Computed values

formula; space group; system; theory; remark; result
Hf; P63/mmc; Mn migration by the interstitial mechanism; RPBE on r2SCAN geometries; not checked against measurements; solution energy at the highest saddle point, relative to bulk Mn 2.07 eV
HfB2; #191; Na interstitial migration; DFT-r2SCAN; "not checked against measurements; may not be converged with the cell's size"; solution energy at the highest saddle point, relative to bulk Na 13.36 eV